Computed values

Compound	Symmetry	Functional	Volume [Å³ per atom]
TiHfSr$_{2}$O$_{6}$	Pc	DFT-HSE06	12.8
Ir$_{2}$Ca$_{4}$Si	P4/mmm	DFT-r2SCAN	23.7
V$_{2}$CaKCs$_{6}$SbO$_{8}$	P6$_{3}$/mmc	DFT-r2SCAN	29.2
LiCsSe	P4/nmm	r2SCAN+rVV10	28.3
Bi$_{2}$Zr$_{10}$CaSrN$_{5}$	P$\bar{4}$m2	DFT-r2SCAN	19.5
AlIn$_{7}$S$_{8}$	Pm	r2SCAN+rVV10	23.6
Ga$_{2}$Sr$_{6}$As$_{2}$Se$_{5}$	R$\bar{3}$m	r2SCAN+rVV10	28.2
Ni3Sn-type AlLa$_{3}$	-	DFT-r2SCAN	31.0
CaZnO2	Pnma	DFT-r2SCAN	11.9
Sc6Ti21C26	Fm-3m	DFT-PBEsol	10.5
aluminum telluride	Cmc2$_{1}$	DFT-HSE06	32.8
TaHoCa$_{2}$O$_{6}$	P2$_{1}$/c	DFT-HSE06	13.0